We ran DFT-r2SCAN on VTaC₂ [P3m1, no. 156] (with the lattice vectors of TaSiC₂) and found that its mean distance to the nearest neighbour is 1.976 Å and its mean distance from the V site to its 4 nearest neighbours is 1.956 Å.

When AlInSb₂ [P4̄m2, no. 115] ((001) biaxial strain, ε_∥ = -2.25%, ε_⊥ = 0) is calculated with DFT-PBEsol, the mean distance to the nearest neighbour is 2.675 Å, the shortest distance from In to its first shell of neighbours is 2.765 Å and the longest distance from In to its first shell of neighbours is 2.765 Å.